Simulation summary

Crystal, Symmetry, Functional, Result
MgZr2, Cmcm, r²SCAN, nearest-neighbour spacing d(Mg–Mg) 3.12 Å; nearest-neighbour spacing d(Zr–Zr) 3.12 Å
tetragonal Ta₃Cr, P4/mmm, r²SCAN, shortest Ta–Cr bond length 2.70 Å; nearest-neighbour spacing d(Ta–Ta) 2.86 Å
BaNi2SbAs, P4/nmm, r²SCAN, shortest Ni–As bond length 2.44 Å; shortest Ni–Sb bond length 2.57 Å; shortest Ba–As bond length 3.32 Å
tetragonal CrMn₂Ru, P4/mmm, r²SCAN, shortest Cr–Mn bond length 2.61 Å; shortest Mn–Ru bond length 2.61 Å
trigonal CeVI₆, P-31m, r²SCAN+U+rVV10, shortest V–I bond length 2.86 Å; shortest Ce–I bond length 3.02 Å
Ca2ZnGa, P4/mmm, r²SCAN, shortest Ca–Ga bond length 3.16 Å; shortest Ca–Zn bond length 3.16 Å
orthorhombic Mg₃Zn₅Ga₆, Pmmn, r²SCAN, shortest Zn–Ga bond length 2.48 Å; nearest-neighbour spacing d(Ga–Ga) 2.63 Å; shortest Mg–Ga bond length 2.88 Å; shortest Mg–Zn bond length 2.90 Å
tetragonal Sc₅Rh₄Ir, P4/mmm, r²SCAN, shortest Sc–Rh bond length 2.77 Å; shortest Sc–Ir bond length 2.78 Å
tetragonal Fe₄Rh₄Pd₅, I4/m, r²SCAN, shortest Fe–Pd bond length 2.58 Å; shortest Fe–Rh bond length 2.61 Å
Cs6Au2O, P21/c, r²SCAN, shortest Cs–O bond length 2.83 Å; shortest Cs–Au bond length 3.61 Å
orthorhombic Sc₅HfIn₂, Pbam, r²SCAN, shortest Sc–Hf bond length 3.16 Å; shortest Sc–In bond length 3.16 Å; nearest-neighbour spacing d(Sc–Sc) 3.18 Å
tetragonal Nb₂RuPd, P4/mmm, r²SCAN, shortest Nb–Pd bond length 2.80 Å; shortest Nb–Ru bond length 2.80 Å
orthorhombic V₁₂InAl₃, Pmmm, r²SCAN, nearest-neighbour spacing d(V–V) 2.36 Å; shortest V–Al bond length 2.68 Å; shortest V–In bond length 2.76 Å
orthorhombic Sc₂TiIn₃, Cmmm, r²SCAN, nearest-neighbour spacing d(Ti–Ti) 3.01 Å; shortest Ti–In bond length 3.02 Å; shortest Sc–In bond length 3.07 Å; nearest-neighbour spacing d(Sc–Sc) 3.10 Å
C36 HfZn₂, P6₃/mmc, r²SCAN, nearest-neighbour spacing d(Zn–Zn) 2.50 Å; shortest Hf–Zn bond length 3.01 Å
orthorhombic Ca₂WO₅, Pnma, r²SCAN, shortest W–O bond length 1.84 Å; shortest Ca–O bond length 2.27 Å